Computed values

an O vacancy with added Cl near the interface of monoclinic HfO2(001) on amorphous SiO2, 0.2 Å into the monoclinic HfO2 from interface 1
functional: HISS
remark: one site in one model; the defect moves or rebonds away from this site; includes a wider rearrangement of the stack; its depth differs with its charge; the same calculation in HSE06 missed its lab check
E(+1/-1) − Ev, m-HfO2: 5.07 eV